Calculated properties

Task: estimate the PBEsol result for Co2PtTe4 (space group I41/amd).
Answer: density of electronic states g(E) within roughly 0.4 eV on either side of the Fermi level 0.427 states/eV per atom

Task: estimate the PET-MAD-S 1.6+D3(BJ) (machine-learned potential) result for NaLiMgTe2 (space group Cm).
Answer: atomic volume 27 Å^3/atom

Task: estimate the r2SCAN+SOC result for a (110)-oriented BaSr<sub>2</sub>Zn surface (space group P4mm) (8.5 Å thick) (remark: doubtful).
Answer: density of electronic states g(E) within roughly 0.2 eV on either side of the Fermi level 1.324 states/eV per atom

Q: What does PBEsol give for a (11-20)-oriented KErTe<sub>2</sub> surface (space group R-3m) (4.4 Å thick)?
A: The specific surface energy is 0.4 J/m².

Task: estimate the r2SCAN+rVV10 result for a (10-10)-oriented Zr<sub>2</sub>Fe<sub>3</sub>Si surface (space group P6<sub>3</sub>/mmc) (4.3 Å thick).
Answer: workfunction 3.8 eV

Task: estimate the r2SCAN result for a neutral Ge vacancy in Zr4Co7Ge6 (space group Im-3m) (34-atom cell).
Answer: avg. 1NN radial relaxation around the defect (+ outward, − inward) 0.051 Å and largest host-atom relaxation distance 0.277 Å

Q: What does PBEsol+D3(BJ)-ATM give for a S atom occupying a P lattice site in SrYPt<sub>2</sub>P<sub>2</sub> (space group P-3m1) (1 of 8 replaced)?
A: The density of electronic states g(E) within roughly 0.4 eV on either side of the Fermi level is 0.286 states/eV per atom.

Task: estimate the HSE06 result for MoVSe<sub>4</sub> (space group Pmma).
Answer: density of electronic states g(E) within roughly 0.4 eV on either side of the Fermi level 0.170 states/eV per atom, spin polarisation near the Fermi level -20.58 % and maximum atom-resolved spin moment 1.421 μ_B